First-principles data

| Formula | Space group | Theory | Result |
|---|---|---|---|
| LuFe2B2 | I4/mmm, tetragonal | DFT-r2SCAN | Lu 5d orbital occupancy per atom 2.3; mean energy of the filled lutetium 5d states measured from the Fermi level -3.73 eV; Lu 4f orbital occupancy per atom 14; mean energy of the filled lutetium 4f states measured from the Fermi level -3.89 eV; Fe 3d orbital occupancy per atom 6.7; mean energy of the filled iron 3d states measured from the Fermi level -2.61 eV |
| Zr4RhIr2 | R-3m, rhombohedral | DFT-r2SCAN | resistivity × MFP, worst axis 13.3 ×10⁻¹⁶ Ω m² |
| YAl3Ge3 | R-3, rhombohedral | DFT-r2SCAN | real part of the dielectric constant at a wavelength of 633 nm 14; imaginary permittivity ε″ at 633 nm 14 |
| Sc2V2O7 | C2/m, monoclinic | DFT-HSE06 | max abs(m) in V atomic spheres 0.81 Bohr magnetons; max abs(m) in O atomic spheres 0.26 Bohr magnetons |
| LaAu2GaAl | P4/nmm, tetragonal | DFT-r2SCAN | second-order elastic constant C11 162 GPa; second-order elastic constant C12 56.1 GPa; second-order elastic constant C13 88.2 GPa; second-order elastic constant C33 137 GPa; second-order elastic constant C44 47.9 GPa; second-order elastic constant C66 29.1 GPa |
| ordered In0.5Al0.5Sb | R3m, rhombohedral | r2SCAN+rVV10 shifted to the HSE06 gap | long-wavelength refractive index 3.39; electronic dielectric constant 11.5; n at 589 nm 4.34; zero-frequency electronic birefringence Δn(0) 0.023; birefringence (λ = 589 nm) 0.065; optical absorption edge at 1 μm⁻¹ (direct transitions only) 1.27 eV |
| tau-boride Ni21B6Sb2 | - | DFT-r2SCAN | colour parameter L* 77; CIELAB a* (+ red, − green) 4; CIELAB b* (+ yellow, − blue) 5; chroma in the CIE L*a*b* colour space 7 |
| MgHf2Ti3N6 | C2/m | DFT-r2SCAN | principal EFG component V_zz at the Mg site -0.08 ×10²¹ V/m²; Mg quadrupolar asymmetry parameter η_Q 0.93; magnitude of the Mg quadrupole coupling constant 0.405 MHz; highest nuclear quadrupole resonance frequency of magnesium 0.109 MHz; principal EFG component V_zz at the Hf site -0.99 ×10²¹ V/m²; Hf quadrupolar asymmetry parameter η_Q 0.61 |